According to DFT-r2SCAN, Er₂(C₂O₄)(HPO₃)₂·4H₂O [No. 2] has a volumetric mass density of 3.58 g/cm³ and an energy relative to competing phases of 114 meV/atom.

At the r²SCAN+rVV10 level, Lu1 O4 Sb1 [No. 119] shows a volumetric mass density of 7.02 g/cm³, an energy relative to competing phases of 117 meV/atom and a cohesive energy (E_coh) of 5.69 eV atom⁻¹.

At the r²SCAN+U level, CoMnSbO6 [C2] shows a volumetric mass density of 5.93 g/cm³.

At the r²SCAN+rVV10 level, S1 Se1 Zr1 [No. 10] shows a volumetric mass density of 4.69 g/cm³, an energy relative to competing phases of 46 meV/atom and a cohesive energy (E_coh) of 5.56 eV atom⁻¹.

According to DFT-r2SCAN, double perovskite Ba2MgWO6 [Fm-3m] has a volumetric mass density of 7.21 g/cm³, an energy relative to competing phases of -54 meV/atom and a cohesive energy (E_coh) of 6.08 eV atom⁻¹.

According to r²SCAN+rVV10, TlSn2Cl5 [I4/mcm] has a volumetric mass density of 4.73 g/cm³, an energy relative to competing phases of -17 meV/atom and a cohesive energy (E_coh) of 3.22 eV atom⁻¹.

According to DFT-PBE, Cs7 Li2 O8 Si2 [No. 2] has a volumetric mass density of 2.68 g/cm³, an energy relative to competing phases of -6 meV/atom, a cohesive energy (E_coh) of 4.17 eV atom⁻¹ and an electronic DOS g(E_F) of 0.14 per eV per atom.

At the DFT-r2SCAN level, Li2 O3 Si1 [No. 36] shows a volumetric mass density of 2.55 g/cm³ and a cohesive energy (E_coh) of 5.46 eV atom⁻¹. Measurements on it find a density of 2.48 g/cm³.